Cs6AlSb3 in P21/m by r²SCAN+rVV10 shifted to the HSE06 gap → refractive index at long wavelengths 2.66, electronic permittivity 7.09, refractive index at 589 nm 3.27, birefringence at long wavelengths 0.331, birefringence at 589 nm 0.674, onset of direct absorption at 1 per μm 1.62 eV
tetragonal ScZrFeNi in P4mm by r²SCAN → quadrupole coupling size (Zr) 11.2 MHz, highest NQR line (Zr) 3.35 MHz, field gradient Vzz (Fe) 0.85 ×10²¹ V/m², field gradient's asymmetry (Fe) 0.00, field gradient Vzz (Ni) -1.25 ×10²¹ V/m², field gradient's asymmetry (Ni) 0.00
trigonal CsMgUBr6 in P-31c by r²SCAN+U → distance to the next valence band of its spin 0.00 eV, distance to the valence top of the other spin 2.47 eV
trigonal MnSiF6·6H2O in P-3 by r²SCAN+U+rVV10 → electron density of states mass 0.36 m_e, effective density of conduction states at 300 K 5.3e+18 per cm³, distance to the next conduction band of its spin 1.48 eV, distance to the conduction bottom of the other spin 0.17 eV, hole density of states mass 23 m_e, effective density of valence states at 300 K 2.8e+21 per cm³